First-principles data

Compound, System, Theory, Remark, Mean F-Hf ICOHP for added fluorine bonded to 1 Hf [eV], "⟨ICOBI⟩(F–Hf), added F, CN_Hf = 1"
"fluorinated monoclinic HfO2(001), with 7.6 bridging F per nm², after replacing 0.9 O per nm² by 2 F each", 1.05 nm² cell, r2SCAN+rVV10, "a rebuilt layer, which a real surface needn't reach; from a provisional projection; the starting surface has a lower form", -7.26, 0.86